Crystal, System, Functional, Remark, Shortest bond length Si-O [Å], Longest bond length Si-O [Å], Bond length Si-C (to the adsorbate) [Å]
dried a-SiO2 slab with a free OH coverage of 1.4 nm⁻² and strained Si exposed at the surface, "surface Si atom (bonded to 3 O, and to C of the adsorbate; 1.4 Å below the adsorbate-free surface's top heavy atom) beside reacted AlMe2Cl (split into CH3AlCl (on O) and CH3 (on Si)), surface coverage 0.69 nm⁻²", r2SCAN+rVV10, "one small patch, and a learned potential made the glass; the surface is metastable, as it has a lower form; other products may be lower", 1.62, 1.65, 1.84